DFT results

According to r²SCAN with semicore states, a Zn atom (bonded to 4 O at 1.95 to 2.02 Å) in amorphous InGaZnO4 with a low mass density of 4.75 g cm⁻³ (sample 6, generated by quenching, no defect introduced) (remark: such values missed their lab check; a learned potential made the glass) has a nuclear quadrupole coupling constant C_Q of ⁶⁷Zn of -11.8 MHz.
At the r²SCAN molecular dynamics level, the recoil ejection of SiH from the surface of α-cristobalite SiO2(101) with 4.9 Si-H per nm² (recoil: 23.13 eV to whole SiH, direction: outward normal, Si-O bonds to surface: 3, depth of group's Si below highest atom: 1.35 Å, cell: 1.63 nm², temperature: 0 K, one trajectory) shows an attractive force drawing SiH back to the surface after 55.09 fs of 0.95 eV/Å, an attractive force drawing SiH back to the surface after 69.96 fs of 0.68 eV/Å and an attractive force drawing SiH back to the surface after 86.58 fs of 0.20 eV/Å.